r2SCAN predicts that an extra Be atom in amorphous Pd80Si20 (relaxed from the largest voids, mean over sites) (remark: a learned potential made the glass) has a local magnetic moment of Be at the transition state of the lowest-barrier jump of 0 μB and a shortest interatomic distance to Be at the saddle point of the minimum-barrier jump of 2.13 Å. r2SCAN predicts that Be_Ru substitutional defect in amorphous Ru₅₀Zr₅₀ (mean over sites) (remark: a learned potential made the glass) has a magnetic moment per Be atom of 0 μB and a nearest-neighbor distance of Be of 2.45 Å. r2SCAN gives one added atom of beryllium in B₂Ta (P6/mmm) (having taken the site of one B, which it pushed off) a μ(Be) of 0 μB, a trace of the relaxation volume tensor of 14.0 Å3 and a d_min(Be-B) of 1.88 Å.